- orthorhombic MgHgZnS3 in Pmm2, #25: hybrid DFT (HSE06) calculated bandgap energy 2.12 eV
- ZrTiNi2Cu2In2 in P-4m2: DFT (r2SCAN) calculated bandgap energy 0.00 eV
- monoclinic Sc3S4 in C2/m, #12: hybrid DFT (HSE06) calculated bandgap energy 0.00 eV
- rhombohedral Sc2AgC in R-3m, #166: DFT (r2SCAN) calculated bandgap energy 0.00 eV
- Ru2IrNi2Al5 in P4mm, +1.5% uniaxial strain along [100]: DFT (r2SCAN) calculated bandgap energy 0.00 eV
- cubic Mg6GeO8 in Fm-3m, #225: evGW0@r²SCAN calculated bandgap energy 7.44 eV
- cubic NaBaHgSb in F-43m, #216, keeping the NaCaHgSb lattice: HSEsol calculated bandgap energy 0.92 eV
- monoclinic NaIn2GaI4 in P2/m, #10, uniaxial strain ε = +0.75% along [001]: TPSSh calculated bandgap energy 1.89 eV